Simulation summary

InGa3Sb2As2 [Pm, #6]
functional: DFT-LDA
remark: doubtful: it includes the strain energy of another functional's geometry
ΔE_mix vs. Pm InGa3Sb4 and Pm InGa3As4: 25.11 meV atom⁻¹